Compound  System  Theory  Remark  ΔE$_{seg}$ with respect to the film centre (negative favours segregation) [eV per Gd]
slab model of the orthorhombic Pca21 Hf$_{0.5}$Zr$_{0.5}$O$_2$ (010) surface (free-standing, 6 cation layers)  polar axis c, Hf and Zr in alternate planes, 2×1 cell, bare, doped with 2 Gd for Hf and 1 O vacancy per 53 Å² cell, dopants in the second cation layer  PBEsol on r2SCAN+rVV10 geometries  the same calculation in r2SCAN+rVV10 missed its lab check; includes a move of the O vacancy to the surface; the doped film is only metastable with the dopants in the middle; includes a rearrangement of a face with the dopants in the middle  0.066